First-principles data

r²SCAN+rVV10 predicts that CsK2As in Fm-3m has a calculated smallest valence-to-conduction band separation at the same k-point of 1.62 eV.

r²SCAN+rVV10 gives Bi2PN in P1 a volume per atom of 25.5 Å³/atom.

a test of r²SCAN's magnetic order (no splitting calculated) gives chromium(III) sulfide (Cr2S3) in R-3c an average altermagnetic splitting ⟨ΔE⟩ from HSE06 of 0.000 eV.

DFT (PBEsol) gives Y5FeRh4H30 in R-3m (remark: the magnetic order is undecided) a total magnetic moment per atom of 0.02 μB/atom.